Calculated properties

Within r²SCAN+D3(BJ)+SOC, HfZrSnS6 [R3, no. 146] is found to have a heat of formation of -1.40 eV/atom.

Within DFT-r2SCAN, Zn_Au in YAu2 [I4/mmm, no. 139] (1 out of 18) is found to have an energy of substitution of 0.94 eV.

Within DFT-r2SCAN, Ta3Zr3GaBi2 [P-62m, no. 189] (remark: doubtful: the cell's symmetry or starting geometry may have kept it from a lower structure) is found to have a heat of formation of -0.20 eV/atom.

Sb_Te in ordered Mg0.5Cd0.5S0.75Te0.25 [P3m1, no. 156] (1 out of 4) was studied in DFT-HSE06, where its calculated widest gap in the density of states around E_F equals 0.362 eV and its calculated energy of the lowest unoccupied state relative to the highest occupied state equals 0.000 eV.